{"compound": "B27 titanium monosilicide", "system": "(001)-oriented surface, 7.4 Å film", "method": "LDA", "work function [eV]": 4.30}